Computed values

Formula & Symmetry & Case & Method & E(ε) − E(0) [meV atom⁻¹] & avg. in-plane stress (+ = tension) [GPa] \\
\hline
ordered W$_{0.5}$Mo$_{0.5}$S$_2$ & P$\bar{3}$m1 & -2% (0001) biaxial strain & PBE+D3(BJ) & 13.66 & -6.331 \\
Fe$_{13}$Co$_3$ & P4/mmm & +3% (001) biaxial strain & EAM (force field) & 11.80 & 5.486 \\